Calculations on Sb substituting for Te (site 4 of 4) in MgCd4SeTe4 [Cm] (25% Sb) with GGA-PBEsol yield a calculated ε(lowest unoccupied) − ε(highest occupied) of 0.000 eV.
Calculations on the (001) surface of La3Au2Si4 [C2/m] (8.3 Å film) with GGA-PBEsol yield a work function of 3.94 eV.
Calculations on a neutral Te vacancy in SbTeBr [C2/m] (36-atom cell) with r²SCAN+D3(BJ) yield an avg. 1NN radial relaxation around the defect (+ outward, − inward) of -0.230 Å and a maximum atomic displacement in the host lattice of 0.559 Å.
With GGA-PBEsol, we obtain for Co$_2$CuTi$_2$ [P4/mbm] a density of states N(E) averaged over approximately E$_F$ ± 0.2 eV of 0.841 states/eV per atom.